monoclinic BiCl8Nb in C2/m was studied in PBE+D3(BJ) (remark: doubtful), where its me* equals 0.70 m₀.